Crystal & Space group & Functional & Formation energy [eV/atom] \\
\hline
C13H20O6S & P-1 & r²SCAN+rVV10 & -0.39 \\
CsGa(SeO4)2 & P-3 & r2SCAN & -1.24 \\
Sr2PdAu & P21/m & r2SCAN & -0.74 \\
FrB3H8 & Cmcm & r²SCAN+rVV10 & -0.27 \\
C7H10OS4Si & P-1 & r²SCAN+rVV10 & -0.12 \\
PdAuZn2 & Fm-3m & r2SCAN & -0.41 \\
C7H14CuN4S2 & P21 & r²SCAN+rVV10 & -0.09 \\
Hf6AlN & R-3 & r2SCAN & -0.56 \\
Lu(TeO3)F & P21/m & r2SCAN & -2.63 \\
CaPtCuSi2 & I-4m2 & r2SCAN & -0.71 \\
Mg13Ir & C2/m & r2SCAN & -0.11 \\
Ca2Cu3Ge & P63/mmc & r2SCAN & -0.28 \\
C18H12CuS12 & P-1 & r²SCAN+rVV10 & 0.10 \\
LaYIn4 & F-43m & r2SCAN & -0.54 \\
FeNiSb4 & P2/m & r2SCAN & -0.06 \\
Hf2CuIn & P4/mmm & r2SCAN & -0.16 \\
K3HoSi2O7 & P63/mcm & r2SCAN & -2.96 \\
Sn4SbTe3 & I4/mmm & r²SCAN+rVV10 & -0.19 \\
K2MnFeCl6 & I4/m & r²SCAN+U & -1.76 \\
Re3Te4Cl & P-1 & r²SCAN+rVV10 & -0.32 \\
Zr4Ru3Zn & Pmmm & r2SCAN & -0.60 \\
WCr3 & Cmcm & r2SCAN & 0.14 \\
ZrTi2Ga4 & I4/mmm & r2SCAN & -0.58 \\
CaNiGa6 & P4/mmm & r2SCAN & -0.40 \\